With DFT-r2SCAN, we obtain for N_O + H near the interface of amorphous HfO2 on amorphous InGa3Zn2O8 (2.3 Å from interface 1 on the amorphous InGa3Zn2O8 side) (remark: one site in one model; a metastable level in HSE06; the glass itself may hold the carrier; the same calculation in HSE06 missed its lab check) an Et − Ev (+2/+1), a-InGa3Zn2O8 of 1.08 eV and an Et − Ev (+1/0), a-InGa3Zn2O8 of 0.32 eV.
Calculations on V_O–N complex near the a-Al2O3/a-InGa3Zn2O8 interface (0.7 Å from interface 1 on the amorphous Al2O3 side) with HISS (remark: one site in one model; a metastable level in HSE06; includes a wider rearrangement of the stack; the same calculation in HSE06 missed its lab check) yield an Et − Ev (+2/+1), a-InGa3Zn2O8 of 1.67 eV.